Calculations on ordered GaP0.5Sb0.5 [P-4m2, #115] (+2% biaxial strain in the (001) plane) with PBEsol yield a strain along the (001) plane normal of -1.777 %.
Calculations on ordered Si0.5Ge0.5 [P6_3/mmc, #194] with PBE+D2 (remark: doubtful: it includes the strain energy of another functional's geometry) yield a ΔHf of 0.3 eV atom⁻¹.
With MACE-MPA-0 (machine-learned potential), we obtain for ordered Sn0.25Si0.75O2 [Immm, #71] a lowest optical-branch frequency at the BZ center (negative for an imaginary mode) of 26.88 1/cm.
Calculations on Na2GeO3 [Cmc2_1, #36] with GW (G0W0@PBEsol) yield a calculated electronic band gap of 5.6 eV.